| compound | space group | case | method | remark | result |
|---|---|---|---|---|---|
| amorphous indium gallium zinc oxide with an atomic ratio of In:Ga:Zn = 1:3:2 | - | O atom (bonded to 1 In and 2 Ga; 3.63 Å from the defect) at an O vacancy (charge +2; the missing O was bonded to 1 In, 2 Ga and 1 Zn; nearest metals In at 2.0 Å, Ga at 2.3 Å, Zn at 2.4 Å, Ga at 2.4 Å and In at 2.7 Å) | DFT (r2SCAN) | not checked against measurements; a learned potential made the glass; includes a lasting rearrangement of the glass; without the cell's charged background, about 0.2 eV higher per unit of positive charge; with the core hole its sign may differ | ΔEB(O 1s, initial state) with respect to the pristine-film O average -0.07 eV; initial-state ΔBE(O 1s) vs. the same atom without the defect -0.07 eV |
| clean hexagonal La₂O₃(0001) | - | band of the Hf-O stretch of O bonded to Hf and two La (one mode per cell) at the reacting site after the step HfCl4 → HfCl3* + Cl*, 1.2 nm² cell | r²SCAN+rVV10 | not checked against measurements; other bonds also changed, which the equation doesn't show; the product may have lower forms | integrated IR absorption intensity per cell, polarised along the surface normal 110 km/mol |
| the gas-phase dissociation ScH(NMe2)2 → Sc(NMe2)2 + H | - | - | B2GP-PLYP-D3(BJ)//ωB97X-D3(BJ) | not checked against measurements | 0 K bond dissociation energy 3.13 eV |
| the gas-phase dissociative electron attachment e⁻ + MnCp(CO)(SMe2) → MnCp(SMe2)⁻ (as loosely held pieces) + CO | - | - | ωB97M-V//ωB97X-D3(BJ) | not checked against measurements | thermodynamic energy threshold E_thr at 0 K 0.33 eV |
| ordered Hf₀.₅Zr₀.₅O₂ | P2₁ | point defect Re_Zr, an ordered alloy | DFT (r2SCAN) | the spin is unsure | number of unpaired electrons in the -3 charge state 0.0; number of unpaired electrons in the -5 charge state 0.0; μ_Re in the PAW sphere at defect charge state q = +2 0.80 Bohr magnetons; μ_Re in the PAW sphere at defect charge state q = +1 1.62 Bohr magnetons; μ_Re in the PAW sphere at defect charge state q = 0 2.47 Bohr magnetons; μ_Re in the PAW sphere at defect charge state q = -1 1.76 Bohr magnetons |
| m-HfO₂ | - | (Mg_Hf–C_O) defect complex, charge 0, spin 1, on the O site with 3 Hf at a mean 2.08 Å, about C1 symmetry, nucleus: O with 3 Hf at 2.02 to 2.11 Å, 2.73 Å from the atom with the most spin | PBEsol on HSE06 geometries | the ground state is unsure | isotropic ¹⁷O hyperfine constant A_iso -7.52 MHz; axial component of the ¹⁷O hyperfine tensor, (A∥ − A_iso)/2 -3.37 MHz; Voronoi atomic spin population ρ 0.048 electrons |
| GaAs | - | point defect Ga_As, net spin 3 μB at charge +1 and 2 μB at charge 0 | DD-r²SCAN | the spin is unsure; such values missed their lab check | PL FWHM (0 K, electron capture, initial charge +1) 0.17 eV |
| SiH₂Cl* on Ni/Si-terminated NiSi(111) precovered with 6.9 Cl*/nm² | - | 1.16 nm² cell | RPBE//rev-vdW-DF2 | the same calculation in rev-vdW-DF2 missed its lab check on clean surfaces | formation energy relative to SiH₄(g), HCl(g) and H₂(g) -0.13 eV; ΔE_ads relative to the clean surface (positive = weaker adsorption) 1.05 eV |
| In-doped wurtzite Zn₀.₆₇Mg₀.₃₃O with In on 4.17% of cation sites and charge-compensating vacancies on 2.08% of cation sites | - | stress-free, one quasi-random Zn29Mg16In2O48 cell | DFT (PBEsol) | not checked against measurements | vL along c at constant D 6.24 km/s |
| wurtzite AlN | P63mc | Ge on Al's site next to Ge on Al's site, charge +1, spin 1/2, about Cs symmetry, nucleus: Ge with 4 N at 1.94 to 2.20 Å, part of the defect and with the most spin | DD-PBE0 on HSE06 geometries | this charge is never the stable one | ⁷³Ge NQCC (eQV_zz/h) 12.5 MHz; Voronoi atomic spin population ρ 0.297 electrons |
| (001)-oriented ferroelectric KNbO₃ film (P4mm) sandwiched between short-circuited TiN(001) electrodes | - | 16 cation planes thick, ending in NbO2 below and KO above, rock-salt TiN strained to fit the film, started as one domain, polarized away from the top interface, at the interface that the polarization points toward | r²SCAN+rVV10 | not checked against measurements; the electrode is strained by up to 6.0% | number of contacts per unit area between film O and electrode Ti atoms 12.7 per nm²; minimum distance between O in the film and Ti in the electrode 2.06 Å; mean contact distance d(O_film–Ti_electrode) 2.06 Å; number of contacts per unit area between film Nb and electrode N atoms 6.3 per nm²; minimum distance between Nb in the film and N in the electrode 2.21 Å; mean contact distance d(Nb_film–N_electrode) 2.21 Å |
| alpha-quartz SiO2 | P3221 | Zr on Si's site next to interstitial O, charge -1, spin 1/2, about C1 symmetry, nucleus: O with 1 Si at 1.68 Å and 1 Zr at 2.05 Å, part of the defect, 2.04 Å from the atom with the most spin | hybrid DFT (HSE06) | - | ¹⁷O principal hyperfine coupling constant (smallest in magnitude) 48.1 MHz; principal component of A(¹⁷O) with the second-largest magnitude 49.6 MHz; oxygen-17 hyperfine interaction tensor eigenvalue farthest from zero -170 MHz; core-polarization contribution to the ¹⁷O isotropic hyperfine coupling constant 63.1 MHz |
| ZrSiO4 | I41/amd | F on O's site next to Y on Zr's site, charge +1, spin 1/2, about C1 symmetry, nucleus: Zr with 8 O at 2.07 to 2.31 Å, 2.2 Å from the atom with the most spin | DD-PBE0 on HSE06 geometries | - | e²qQ/h (⁹¹Zr) -16.8 MHz; Voronoi atomic spin population ρ -0.014 electrons |
| gas-phase dissociative ionization e⁻ + Cr(CO)4(SMe2) → Cr(CO)3(SMe2) + CO⁺ + 2 e⁻ | - | - | r²SCAN-D4//ωB97X-D3(BJ) | not checked against measurements | thermodynamic energy threshold E_thr at 0 K 15.80 eV |
| (CH₃)₃CNH₂* → CH₃C(CH₂)(CH₃)NH₂* + H* on Mo(110), 1.1 C6H5CH3 per nm² precoverage | - | 1.75 nm² cell | harmonic transition-state theory on r²SCAN+rVV10//rev-vdW-DF2 | the same calculation in rev-vdW-DF2 missed its lab check on clean surfaces' barriers; may be too fast, as any rise to the separated fragments isn't counted | log10(kf/s⁻¹) at 200 °C 6.6; log10(kf/s⁻¹) at 300 °C 7.6; log10(kf/s⁻¹) at 400 °C 8.3 |
| reaction Ir(cod)(Cp)* → Ir(cyclo[CCH2CH2CHCHCH2CH2CH])(Cp)* + H* on Ir(211) precovered with 7.7 O per nm² | - | 1.82 nm² cell, cod: 1,5-cyclooctadiene | r²SCAN+rVV10//rev-vdW-DF2 | the same calculation in rev-vdW-DF2 missed its lab check on clean surfaces' barriers; the barrier may be too high, as the path starts above the reactants' lowest state; the barrier may be too low, as DFT didn't follow the whole path; DFT didn't follow the whole path | reaction barrier measured from the adsorbed reactant 1.33 eV |
| amorphous In-Ga mixed oxide with a molar In-to-Ga ratio of 1:5 | - | Ga atom (with a share of the trapped electrons; neighbours O at 1.89, 2.05 and 2.08 Å; H at 2.08 Å; nearest metal Ga at 2.77 Å; 1.44 Å from the defect) at an O vacancy holding one H (charge -1; as H on metal; the missing O was bonded to 4 Ga; nearest metals Ga at 1.4 Å, Ga at 1.8 Å, Ga at 2.3 Å, Ga at 2.5 Å and Ga at 3.3 Å) | r²SCAN ΔSCF | not checked against measurements; a learned potential made the glass; it may ionize in a larger cell; metals trap two of the electrons, and in HSE06 such forms are almost never as stable as charge +1; without the cell's charged background, about 0.2 eV higher per unit of positive charge | ΔBE(Ga 2p) relative to the Ga mean in the defect-free film -0.79 eV |
| HfSiO4 | I41/amd | Al on Si's site next to B on Si's site, charge -1, spin 1/2, about Cs symmetry, nucleus: Si with 4 O at 1.63 to 1.64 Å, 4.15 Å from the atom with the most spin | hybrid DFT (HSE06) | the isotropic part lacks core polarization | smallest-magnitude principal value of the ²⁹Si hyperfine tensor 0.40 MHz; median-magnitude eigenvalue of A(²⁹Si) 0.91 MHz; ²⁹Si HF tensor principal value Aii (largest in magnitude) 0.97 MHz |
| TiN(001)/a-SiO₂/TiN(001) (+1.7 O/nm²) | - | Si atom (bonded to 2 O at 1.63 to 1.70 Å and 2 N at 1.64 to 1.76 Å; bonded to the added N; 2.1 Å into the amorphous SiO2 from the electrode's outer plane) at N on O's site (1.9 Å into the amorphous SiO2 from the electrode's outer plane) in a stack | PBEsol ΔSCF on r²SCAN geometries | atoms' shifts narrowly missed their lab check; one small model of the interface; the frozen core made Si's shifts 12% too large in test molecules | Si 2p core-level shift (CLS) referenced to the same atom in the defect-free cell -0.95 eV; Si 2p binding-energy shift excluding final-state screening, vs. the same atom with no defect -0.81 eV; final-state (screening) contribution to the Si 2p binding energy shift relative to the same atom in the defect-free structure -0.14 eV |
| TaB₂ | P6/mmm | migration of the oxygen interstitial, in the fastest direction, within the (001) plane | r²SCAN+rVV10 + harmonic transition-state theory on rescaled r²SCAN geometries and vibrations | not checked against measurements; the real crystal is probably full of vacancies, unlike this ideal one; a lower path may have been missed; most of the impurity would be trapped at vacancies, so a measured diffusivity would be lower | log10 of the diffusion coefficient in m²/s at 100 °C -18.8; log10 of the diffusion coefficient in m²/s at 400 °C -13.5; log10 of the diffusion coefficient in m²/s at 800 °C -11.0; diffusion activation energy Q (from the slope of the Arrhenius plot at 400 °C) 0.89 eV; log10 of the diffusion pre-exponential factor D0 (m²/s) at 400 °C -6.9 |
| α-phase Al₂O₃(0001) surface after hydroxylation, with an areal density of bridging OH of 15.3 nm⁻² | - | reaction O-H* + FeCp2 → O-Fe(C5H5)* + CpH (first ligand exchange), 1.37 nm² cell | HSE06-D3(BJ)//r²SCAN+rVV10 | not checked against measurements | adsorption energy of the reactant before it reacts (negative values mean binding) -0.84 eV |
| the reaction CH2NH2* → CH2NH* + H* on Al-terminated Ni2Al3(10-11) | - | - | harmonic transition-state theory on rev-vdW-DF2 | this method missed its lab check on barriers | log10(kf/s⁻¹) at 200 °C 4.3; log10(kf/s⁻¹) at 300 °C 5.9; log10(kf/s⁻¹) at 400 °C 7.0; log10 kb (s⁻¹ per site, unit coverages) at 300 °C 1.6 |
| Si₃H₈* → SiH₃SiH₂SiH₂* + H* on a RuSi(110) slab (CsCl type, Ru/Si-terminated) with a preadsorbed Cl coverage of 7.2 nm⁻² | - | 0.97 nm² cell | r²SCAN+rVV10//rev-vdW-DF2 | not checked against measurements; the surface itself rearranges; the layer rearranges into a higher form than its reference, and a lower one may exist; it may split as it lands | energy change of the surface reaction, each species adsorbed on its own 0.93 eV |
| pseudomorphic Si0.5Ge0.5 on Si(001) | - | Si atom (bonded to 2 Si at 2.36 to 2.49 Å and 1 Ge at 2.40 Å; 2.0 Å from the defect's centre; 2.1 Å into the Si0.5Ge0.5 from the interface) at a Ge vacancy (charge 0; 3.5 Å into the Si0.5Ge0.5 from the interface) in a stack | HSE06 ΔSCF | atoms' shifts narrowly missed their lab check; one small model of the interface; the frozen core made Si's shifts 12% too large in test molecules | Si 2p core-level shift (CLS) referenced to the same atom in the defect-free cell 0.08 eV |